Calculations on Yb3LuNiCu3Sn4 (space group Pmc21) with r2SCAN yield a ρ of 9.49 g/cc, an E_hull (compound itself excluded from the hull) of 15 meV per atom, a cohesive energy of the solid of 3.88 eV/atom and a total density of states (TDOS) at E_F of 0.81 per eV per atom. With r2SCAN, we obtain for orthorhombic KLaPd2 (space group Pmmn) a ρ of 5.75 g/cc, an E_hull (compound itself excluded from the hull) of 172 meV per atom, a cohesive energy of the solid of 3.72 eV/atom and a total density of states (TDOS) at E_F of 0.15 per eV per atom. Calculations on tetragonal ScHf2TaCo4Sb4 (space group P-42m) with HSE06 yield a calculated minimum direct energy gap of 1.50 eV. With r2SCAN, we obtain for cubic RbPtTe (space group P213) a formation energy from the elements of -0.7 eV/atom. With r2SCAN, we obtain for orthorhombic Sr3GeO (space group Pnma) a net magnetization of 0.0 μ_B/atom. Calculations on a (102) slab of tetragonal PbF3 (space group P42/m) with HSE06, as a correction to r2SCAN+rVV10 yield a HSE06-calculated ionization energy (IE) of 9.07 eV and a depth of the HSE06 conduction band edge below the vacuum level at the most stable surface of 5.52 eV. With r2SCAN, we obtain for LaNiSi (space group I41md) a spin polarization of the current (negative for minority spin) of 0.00 %, a smallest principal plasma frequency of 2.24 eV, a ħω_p (largest principal component) of 2.94 eV, a bulk resistivity times mean free path, ρ_0λ of 20.6 10⁻¹⁶ Ω m², a ρ × λ (best axis) of 17.4 10⁻¹⁶ Ω m² and a worst-axis ρλ product of 33.2 10⁻¹⁶ Ω m². Calculations on Pd16BeBi7 (space group P-1) with r2SCAN yield a cell volume per atom of 18 Å3/atom. Calculations on a (111) slab of tetragonal ScFe4Co3 (space group P4/mmm) with r2SCAN yield a work function Φ of 4.1 eV. With r2SCAN+rVV10, we obtain for monoclinic Cu2BeSiTe4 (space group Pc) a cell volume per atom of 25 Å3/atom. Calculations on tetragonal HgIn2SiSe4S2 (space group P-4) with HSE06 yield a calculated E_g of 1.6 eV. Calculations on AsTe2 (space group C2/m) with r2SCAN+D4 yield a cell volume per atom of 30 Å3/atom. With r2SCAN, we obtain for VW2ReO12 (space group P-1) a net magnetization of 0.0 μ_B/atom. Calculations on cubic NiV3O6 (space group Ia-3) with r2SCAN yield a net magnetization of 0.3 μ_B/atom. Calculations on trigonal H6Si2C2O3 (space group P321) with HSE06+D3 yield a net magnetization of 0.0 μ_B/atom. Calculations on tetragonal NaLiCa2Lu2Si2O8F4 (space group I41/acd) with HSE06 yield a calculated minimum direct energy gap of 6.48 eV. Calculations on a (310) slab of cubic Zr3Al (space group Pm-3n) with r2SCAN yield a work function Φ of 3.7 eV. With r2SCAN, we obtain for corundum-type Mg4Ta2O9 (space group P-3c1) a ρ of 6.20 g/cc, an E_hull (compound itself excluded from the hull) of -24 meV per atom and a cohesive energy of the solid of 6.32 eV/atom. With HSE06, we obtain for monoclinic Mg2Al2Se5 (space group C2) a calculated minimum direct energy gap of 3.40 eV and a bandgap calculated with spin–orbit coupling (SOC) of 3.24 eV. Calculations on orthorhombic MgBeB8 (space group Pmn21) with r2SCAN yield a cell volume per atom of 9 Å3/atom. Calculations on monoclinic Ca5Pt2 (space group C2/c) with r2SCAN yield a ρ of 4.82 g/cc, an E_hull (compound itself excluded from the hull) of -5 meV per atom, a cohesive energy of the solid of 3.85 eV/atom and a total density of states (TDOS) at E_F of 0.53 per eV per atom. Calculations on a (110) slab of monoclinic Cu2HgSiTe2S2 (space group C2) with r2SCAN (remark: may be polar) yield an E_surf of 0.4 J m⁻². With HSE06, we obtain for orthorhombic RbCu2PaS4 (space group Cmcm) a calculated minimum direct energy gap of 2.08 eV. Calculations on a (001) slab of tetragonal W10Hg3Si16 (space group I4/mmm) with r2SCAN+rVV10 yield an E_surf of 0.7 J m⁻².